Simulation summary

Formula  Symmetry  System  Functional  Remark  Result  measured
cubic BaB6 (barium hexaboride)  Pm-3m, no. 221  -  HSE06  -  ν_VRH 0.148; polycrystalline longitudinal elastic wave velocity vl 8.801 km/s; speed of sound (shear waves, polycrystal) 5.654 km/s; elastic-constant Debye temperature TD 831.0 K  Debye temperature = 824 K
cubic K2ScRuO6  Fm-3m, no. 225  -  PBEsol  -  ν_VRH 0.252; polycrystalline longitudinal elastic wave velocity vl 7.758 km/s; speed of sound (shear waves, polycrystal) 4.466 km/s; elastic-constant Debye temperature TD 637.5 K  -
cubic Sr2ZrTaO6  Fm-3m, no. 225  -  HSE06  -  ν_VRH 0.300; polycrystalline longitudinal elastic wave velocity vl 6.679 km/s; speed of sound (shear waves, polycrystal) 3.572 km/s; elastic-constant Debye temperature TD 497.7 K  -
cubic LiTiRhSn  F-43m, no. 216  -  r2SCAN  -  ν_VRH 0.296; polycrystalline longitudinal elastic wave velocity vl 5.505 km/s; speed of sound (shear waves, polycrystal) 2.961 km/s; elastic-constant Debye temperature TD 395.5 K  -
cubic W3Pt  Pm-3n, no. 223  in the Nb3Pt lattice  r2SCAN  -  ν_VRH 0.343; polycrystalline longitudinal elastic wave velocity vl 4.102 km/s; speed of sound (shear waves, polycrystal) 2.003 km/s; elastic-constant Debye temperature TD 259.3 K  -
cubic TlYbBr3  Pm-3m, no. 221  -  HSE06  -  ν_VRH 0.294  -
BaSrTaNbO6  F-43m  -  PBEsol  -  ν_VRH 0.296; polycrystalline longitudinal elastic wave velocity vl 6.475 km/s; speed of sound (shear waves, polycrystal) 3.488 km/s; elastic-constant Debye temperature TD 489.8 K  -
double perovskite strontium aluminum niobate  -  -  BEEF-vdW  -  ν_VRH 0.237; polycrystalline longitudinal elastic wave velocity vl 7.518 km/s; speed of sound (shear waves, polycrystal) 4.412 km/s; elastic-constant Debye temperature TD 632.9 K  -
cubic CdYCu4  F-43m, no. 216  -  PBEsol  -  ν_VRH 0.300; polycrystalline longitudinal elastic wave velocity vl 4.739 km/s; speed of sound (shear waves, polycrystal) 2.532 km/s; elastic-constant Debye temperature TD 341.6 K  -
rock-salt indium nitride  Fm-3m, no. 225  -  PBEsol  -  ν_VRH 0.255; polycrystalline longitudinal elastic wave velocity vl 6.123 km/s; speed of sound (shear waves, polycrystal) 3.510 km/s; elastic-constant Debye temperature TD 499.3 K  InN (wurtzite, P63mc): Debye temperature = 660 K (calorimetric, calorimetry)
cubic Rh7Ag  Fm-3m, no. 225  -  LDA  -  ν_VRH 0.294; polycrystalline longitudinal elastic wave velocity vl 6.130 km/s; speed of sound (shear waves, polycrystal) 3.308 km/s; elastic-constant Debye temperature TD 460.6 K  -
cubic V6RhPd  Pm-3, no. 200  -  PBEsol  -  ν_VRH 0.307; polycrystalline longitudinal elastic wave velocity vl 6.682 km/s; speed of sound (shear waves, polycrystal) 3.526 km/s; elastic-constant Debye temperature TD 495.9 K  -
cubic Pd6BBi2  Fm-3m, no. 225  -  r2SCAN  -  ν_VRH 0.431; polycrystalline longitudinal elastic wave velocity vl 3.656 km/s; speed of sound (shear waves, polycrystal) 1.277 km/s; elastic-constant Debye temperature TD 169.3 K  -
trigonal MgMnTeO6  P312, no. 149  -  PBEsol  not the ground state  ν_VRH 0.269; polycrystalline longitudinal elastic wave velocity vl 6.596 km/s; speed of sound (shear waves, polycrystal) 3.708 km/s; elastic-constant Debye temperature TD 556.1 K  -
cubic WPt7  Fm-3m, no. 225  -  r2SCAN  -  ν_VRH 0.377; polycrystalline longitudinal elastic wave velocity vl 4.301 km/s; speed of sound (shear waves, polycrystal) 1.910 km/s; elastic-constant Debye temperature TD 258.5 K  -
cubic TiTaFeCo  F-43m, no. 216  -  LDA  -  ν_VRH 0.398; polycrystalline longitudinal elastic wave velocity vl 5.142 km/s; speed of sound (shear waves, polycrystal) 2.113 km/s; elastic-constant Debye temperature TD 303.9 K  -